DFT results

| Formula | Space group | Case | Functional | Remark | Formation energy from the elements [eV/atom] | expt. |
|---|---|---|---|---|---|---|
| AuInSe$_{2}$ | P$\bar{4}$m2, #115 | - | MACE-MPA-0+D3(BJ) (machine-learned potential) | - | -0.26 | - |
| Pb$_{3}$C$_{2}$Ge | I$\bar{4}$m2, #119 | - | PET-OMAD-S (machine-learned potential) | - | 1.18 | - |
| SnZrO$_{3}$ | Pm$\bar{3}$m, #221 | - | PBEsol | - | -2.38 | - |
| Ga$_{2}$AlB$_{3}$P$_{6}$ | Amm2, #38 | - | PBE+D3(BJ) | - | 0.52 | - |
| Sn$_{2}$SbAuTe$_{5}$ | P3m1, #156 | - | rev-vdW-DF2 | - | -0.14 | - |
| WNb3C2N2 | Pm | - | MACE-MPA-0 (machine-learned potential) | - | -0.50 | - |
| Co2Si-type Ni$_{2}$Ge | - | - | PET-OMat-S (machine-learned potential) | - | -0.30 | formation enthalpy -111 kJ/mol |
| TiTa$_{2}$NbO$_{8}$ | Immm, #71 | - | PBEsol | - | -2.80 | - |
| PtAgIr3 | R3m | - | LDA | - | 0.16 | - |
| HgFI | P-4m2 | - | PBE+D3(BJ) | - | -0.96 | - |
| Sr$_{2}$FeBiO$_{6}$ | Fm$\bar{3}$m, #225 | - | PBEsol | not the ground state | -1.93 | - |
| Ga$_{4}$Al$_{2}$As$_{5}$Sb | Pm, #6 | - | PBEsol | - | -0.29 | - |
| CaCdC$_{2}$O$_{6}$ | R$\bar{3}$, #148 | - | WC | doubtful: it includes the strain energy of another functional's geometry | -1.83 | - |
| CaPbRu$_{2}$O$_{6}$ | I$\bar{4}$2m, #121 | - | MACE-MPA-0 (machine-learned potential) | - | -1.48 | - |
| NaLiY$_{2}$S$_{4}$ | P$\bar{1}$, #2 | chemically ordered, P$\bar{1}$ | MACE-MPA-0+D3(BJ) (machine-learned potential) | - | -1.98 | - |
| TiWS$_{3}$Te | P3m1, #156 | - | PBE | doubtful: it includes the strain energy of another functional's geometry | -0.83 | - |
| GeZrSi$_{2}$O$_{8}$ | I$\bar{4}$m2, #119 | - | WC | doubtful: it includes the strain energy of another functional's geometry | -2.59 | - |
| Zr$_{2}$NbN$_{3}$ | C2/c, #15 | - | MACE-MPA-0 (machine-learned potential) | - | -1.49 | - |
| Ta$_{2}$MoN$_{3}$ | P$\bar{6}$2m, #189 | - | MACE-MPA-0 (machine-learned potential) | - | -0.78 | - |
| ZrSi$_{2}$O$_{6}$ | C222, #21 | - | PBEsol | - | -2.99 | - |
| Sc$_{2}$Ge$_{2}$S$_{5}$ | P$\bar{3}$m1, #164 | - | LDA | - | -1.27 | - |
| ScVH$_{2}$ | Pmmm, #47 | - | PET-OMat-S (machine-learned potential) | - | -0.21 | - |
| NbWO$_{5}$ | I4mm, #107 | - | vdW-DF-cx | - | -2.34 | - |
| Hf3GeO8 | Amm2 | - | PBE | doubtful: it includes the strain energy of another functional's geometry | -2.95 | - |